| crystal | case | method | remark | lowest segregation energy E_seg,min with respect to the most stable solute site in bulk Ir (negative if bound) [eV] |
|---|---|---|---|---|
| nitrogen at the symmetric [1-10] tilt boundary Σ3 (112) of fcc iridium | 1.38 solute atoms per nm² | PBEsol | the same calculation in r2SCAN missed its lab check | -0.83 |